surface step CH3C(C)NCCH2* → CH3CC* + CH2CN* on aluminum/copper-terminated η2-CuAl(001), cell axes b < c < a by rev-vdW-DF2 → transition-state C–N bond length for the bond being broken 3.02 Å, imaginary frequency of the transition state (magnitude, rigid slab) 129 cm⁻¹, transition-state net Bader charge of the adsorbate -3.08 e, zero-point energy correction to the forward activation energy -0.12 eV
*CH2N → *CH2 + *N on the Si/Ti-terminated Ti5Si3(0001) facet by rev-vdW-DF2 (remark: the program warned about an electronic state) → transition-state C–N bond length for the bond being broken 2.01 Å, imaginary frequency of the transition state (magnitude, rigid slab) 491 cm⁻¹, transition-state net Bader charge of the adsorbate -1.96 e, zero-point energy correction to the forward activation energy -0.10 eV
reaction CN* → C* + N* on Ir(211) precovered with 3.7 CHC per nm², cell cross-section 1.09 nm^2 by rev-vdW-DF2 (remark: the barrier may be far too high, as the path may not begin at the reactant's lowest pose; the layer rearranges into a higher form than its reference, and a lower one may exist; the search may have missed a lower arrangement of the layer) → transition-state C–N bond length for the bond being broken 2.20 Å, imaginary frequency of the transition state (magnitude, rigid slab) 303 cm⁻¹, transition-state net Bader charge of the adsorbate -1.01 e, zero-point energy correction to the forward activation energy -0.05 eV